## (1 0 0)-oriented intermetallic LaPt surface in Cmcm, 3.9 Å film
PET-OMat-S (machine-learned potential) results
E_surf: 0.8 J m-2

## AgSnSb (silver tin antimonide) in F-43m, (1 1 0)-oriented surface, 11.9 Å film
LDA results
remark: doubtful: it includes the strain energy of another functional's geometry
E_surf: 0.6 J m-2

## In3BiSb2S6 in Cm
rVV10 results
conduction-band effective mass: 0.43 m_0

## intermetallic Sc4MoAl3 in I4/mmm
HSE06 results
B0: 93 GPa

## Ca4Ag2ZnGa in R-3m, (11-20) surface, 12.8 Å film
r2SCAN+D3(BJ)+SOC results
remark: doubtful: it includes the strain energy of another functional's geometry
E_surf: 0.9 J m-2

## (1 1 0)-oriented intermetallic CaMgYZn surface in P4mm, 7.6 Å film
LDA results
average DOS within approximately ±0.2 eV of the Fermi level: 1.024 states/eV per atom

## In2AlN2As in Imm2, neutral F interstitial (F_i), 30-atom cell, from the pure elements
SevenNet-l3i5 (machine-learned potential) results
ΔEf: -2.9 eV

## Pb2CdTe3 (lead cadmium telluride) in Immm, (0 0 1)-oriented surface, 19.9 Å film
PBEsol results
electron affinity: 4.2 eV

## NbZn in P4/nmm
PBEsol+DMFT results
largest screened d-shell local moment in the paramagnetic phase: 0.151 μ_B
maximum instantaneous local moment of a d shell: 1.774 μ_B
mass enhancement factor: 1.117

## Cd2Zn6S5Te3 in P3m1, Al at the Zn position (Al_Zn) (site 5 of 6), 1 in 18
HSE06 results
calculated electronic gap between occupied and empty levels: 0.000 eV

## Au6Ag2Ge (gold silver germanide) in Cmmm, (0 1 0)-oriented surface, 7.0 Å film
HSE06 results
work function φ: 4.8 eV

## intermetallic Fe3Sn4 in C2/m
PBEsol results
lattice parameter a: 12.22 angstrom
b-axis lattice constant: 4.120 angstrom
cell parameter along the c axis: 5.245 angstrom